Within r²SCANh, of the electrons alone, at long wavelengths, Mg2Ti3O8 (P31c) is found to have a double refraction of 0.376 and a RI of 2.047.

Au$_{3}$Bi$_{2}$PbPt$_{2}$Sc$_{5}$Sn$_{2}$ (Imm2) was studied in phonons at Γ and the response to a field (r²SCAN), where its AMSET input static dielectric constant ε$_{0}$ equals 24.1 and its effective POP energy equals 21 meV.

Within HSE06, ZnGe3As2 (I-4m2) is found to have a mean atomic volume of 22.9 A^3/atom.

Within r²SCAN, a KO$_{3}$Pa(01-12) slab (R-3c) is found to have an E$_{surf}$ of 0.91 J/m².